{"compound": "tetragonal AlZnCo2Cu2Ti2", "space_group": "P-4m2", "method": "PBEsol", "computed E_gap [eV]": 0.00}
{"compound": "monoclinic CdSr2GeN", "space_group": "P21/m", "method": "HSE06", "B_0 [GPa]": 47}